Computed values

Compound	Symmetry	Method	Remark	Energy of mixing from CoPdNi3 and MnPdNi3 in the Imm2 structure [meV/atom]
MnCoPd2Ni6	C2	r²SCAN	doubtful: it includes the strain energy of another functional's geometry	-6.812